Formula  Symmetry  Functional  Bulk modulus B0 [GPa]
Ba3GeO5  I4/mcm  DFT (r2SCAN)  78
Pd4Pt5Zn2  C2/m  DFT (r2SCAN)  212
Ba2Cu2Te2S  C2/m  r²SCAN+rVV10  46
YRhGe2  Immm  DFT (r2SCAN)  122
VGaAl  I4/mmm  DFT (r2SCAN)  125
SrCl2·2H2O  C2/c  r²SCAN+rVV10  34
AgMg2InS4  Cm  DFT (r2SCAN)  55
BaAu3Ge  P4/nmm  DFT (r2SCAN)  73
CoSn-type RhPb  -  DFT (r2SCAN)  125
Sc3Cu4Zn2  C2/m  DFT (r2SCAN)  95
HfP2O6F2  P-3m1  r²SCAN+rVV10  39
La4BiTe2S  P2/m  r²SCAN+rVV10  62
NaLiB2N2H10  P-1  DFT (r2SCAN)  16
In4SnGeSe8  R3m  r²SCAN+rVV10  49
B19 WIr  Pmma  DFT (r2SCAN)  359
rubidium hydroxide  P2_1/m  DFT (r2SCAN)  21
Ba2TiO4  I4/mmm  DFT (r2SCAN)  114
Sc4C2Se  Cmcm  DFT (r2SCAN)  116
C7H6ClNS  P-1  r²SCAN+rVV10  13
SrPd2Ga2  I4/mmm  DFT (r2SCAN)  81
Cu2In2TeS3  C2  DFT (r2SCAN)  66
Ba5Mo2N7  P-1  DFT (r2SCAN)  62
SnB5O7F3  Cmc2_1  DFT (r2SCAN)  41
cerium(III) vanadium(III) oxide  P2_1/c  r²SCAN+U  181